First-principles data

DFT-PBEsol run on Na2HgSiSe4 [I-42m] finished: hole mass (harmonic mean over directions) = 0.814 m_e, shear modulus (Hill average) = 12.07 GPa, Young's modulus (Hill average) = 31.81 GPa, elastic constant C11 = 38.84 GPa, elastic constant C12 = 25.63 GPa
DFT-PBEsol run on MgHfN2 [R-3m], at 7.5 GPa finished: lowest optical phonon at the zone centre (negative if imaginary) = 177.8 cm⁻¹
hybrid DFT (HSE06) run on TaVSn2 [Imm2] finished: calculated band gap = 0.0 eV
PET-OMAD-S (machine-learned potential) run on TaW2Ru [Pm] (remark: without LO-TO splitting) finished: top optical phonon = 207 cm⁻¹